Compound	Symmetry	Method	Remark	Formation energy per atom [eV atom⁻¹]
ordered TiSnTe<sub>0.5</sub>S<sub>1.5</sub>Se<sub>2</sub>	P1, triclinic	r²SCAN	-	-0.71
AgCaYF6	P3	mBEEF	-	-3.65
CaYSi2	Amm2	PBEsol	-	-0.72
HfZrMoRh	P4mm, tetragonal	WC	doubtful: it includes the strain energy of another functional's geometry	-0.50
SrCa<sub>2</sub>TeO<sub>6</sub>	R-3, rhombohedral	r²SCAN	-	-2.53
K<sub>2</sub>PdS<sub>3</sub>	C2/m, monoclinic	r²SCAN	-	-0.75
zinc indium selenide	P-42m, tetragonal	PET-OMat-S (machine-learned potential)	-	-0.60
ordered Mg<sub>0.5</sub>Cd<sub>0.25</sub>Zn<sub>0.25</sub>O	P4mm, tetragonal	revTPSS	doubtful: it includes the strain energy of another functional's geometry	-1.91